Computed values

* interstitial F in the W(110) subsurface, the most weakly bound atom of an adsorbed layer of 10.5 F atoms/nm² (6 per cell), with the others left on the surface, most stable site 2.15 to 4.3 Å deep: r2SCAN+rVV10 on rescaled rev-vdW-DF2 geometries (remark: the same calculation in rev-vdW-DF2 missed its lab check on pure metals) energy relative to F on the surface 6.46 eV
* subsurface interstitial F under the ferromagnetic Ni(111) surface, the most weakly bound atom of an adsorbed layer of 10.5 F atoms/nm² (5 per cell), with the others left on the surface, most stable site up to 2.15 Å deep: BEEF-vdW on rescaled rev-vdW-DF2 geometries (remark: the same calculation in rev-vdW-DF2 missed its lab check on pure metals) energy relative to F on the surface 2.91 eV
* subsurface F interstitial in Ti5Si3(0001) (Si/Ti termination), the most weakly bound atom of an adsorbed layer of 10.4 F atoms/nm² (5 per cell), with the others left on the surface, most stable site 2.15 to 4.3 Å deep: rev-vdW-DF2 (remark: this method missed its lab check on pure metals; reference state: metastable, as a structure with one of the layer's atoms under the surface lies lower) energy relative to F on the surface -0.95 eV
* subsurface F interstitial in CoAl(110) (Al/Co termination), the most weakly bound atom of an adsorbed layer of 10.3 F atoms/nm² (7 per cell), with the others left on the surface, most stable site 2.15 to 4.3 Å deep: rev-vdW-DF2 (remark: this method missed its lab check on pure metals; reference state: magnetic, but relaxed without spin; reference state: metastable, as a structure with another adatom moved lies lower) energy relative to F on the surface 3.88 eV
* subsurface F interstitial in N-terminated ε-TaN(10-11), the most weakly bound atom of an adsorbed layer of 4.8 F atoms/nm² (4 per cell), with the others left on the surface, most stable site up to 2.15 Å deep: rev-vdW-DF2 (remark: this method missed its lab check on pure metals; metastable, as a structure with a displaced host atom lies lower) energy relative to F on the surface 3.79 eV
* F at a subsurface interstitial site of Si-terminated tetragonal WSi2(112), the most weakly bound atom of an adsorbed layer of 4.8 F atoms/nm² (4 per cell), with the others left on the surface, most stable site up to 2.15 Å deep: rev-vdW-DF2 (remark: this method missed its lab check on pure metals; a host atom moved far off its site) energy relative to F on the surface 3.93 eV